Computed values

Rb2Na3InBr6 [C2/m]
functional: r2SCAN+rVV10 shifted to the HSE06 gap
long-wavelength index of refraction: 1.80
optical dielectric constant: 3.23
589 nm refractive index: 1.85
static electronic birefringence: 0.030
refractive-index anisotropy at 589 nm: 0.033
reciprocal dispersive power: 19

Fe4Al13 [C2/m, monoclinic]
functional: r²SCAN
slope of ln(magnetic moment) vs. ln(volume): 6.51
bulk modulus (K): 118 GPa